Simulation summary

At the RPBE//rev-vdW-DF2 level, the surface reaction CH3OH_ads → CH2OH_ads + H_ads on Mo(110) with 1.8 × 10¹⁴ cm⁻² of preadsorbed CH2CHCHCH2 (1.12 nm² cell) (remark: the layer has a lower arrangement that the search missed; any barrier to entering the layer is left out) shows an Ea,app (from the gas-phase reactant) of 0.91 eV. According to rev-vdW-DF2, the surface reaction CH3CH2OH_ads → CH3CHOH_ads + H_ads on Ru(0001) with 2.9 × 10¹⁴ cm⁻² of preadsorbed CH2CHCH2 (1.02 nm² cell) (remark: this method missed its lab check on clean surfaces' barriers; any barrier to entering the layer is left out) has an Ea,app (from the gas-phase reactant) of 0.24 eV. At the rev-vdW-DF2 level, the elementary step BH3* → BH2* + H* on Cl-covered Ir(111) with 7.8 preadsorbed Cl atoms per nm² (1.03 nm² cell) (remark: this method missed its lab check on clean surfaces' barriers; the search may have missed a lower arrangement of the layer; any barrier to entering the layer is left out; the saddle is mainly another motion than the bond's breaking; further bonds break past the saddle; the top lies below the separated reactants or products) shows an Ea,app (from the gas-phase reactant) of -1.73 eV. According to optB88-vdW//rev-vdW-DF2, the reaction N2H4* → 2 NH2* on Rh(211) precovered with 1.7 (MeCp) per nm² (1.78 nm² cell) (remark: the same calculation in rev-vdW-DF2 missed its lab check on clean surfaces' barriers; the layer has a lower arrangement that the search missed; any barrier to entering the layer is left out) has an Ea,app (from the gas-phase reactant) of -1.11 eV.